First-principles data

DFT-HSE06 gives cubic RuFeIrSi in F$\bar{4}$3m, cubic (remark: doubtful: it includes the strain energy of another functional's geometry) an E$_{form}$ of -0.66 eV per atom.